Calculations on Tl substituting for In (site 2 of 3) in Hf6In5Sb (space group Cmmm) (1 in 15) with DFT (r2SCAN) yield a substitution energy of 0.63 eV.
Calculations on N substituting for O in CsK4CuO2Se (space group P4/mmm, no. 123) (site fraction 1/8) with r2SCAN+D3(BJ) yield a substitution energy of 4.58 eV.